r2SCAN+rVV10 predicts that AlTeS3 [P21/c] has a constant-volume specific heat capacity at 298 K of 0.438 J g⁻¹ K⁻¹.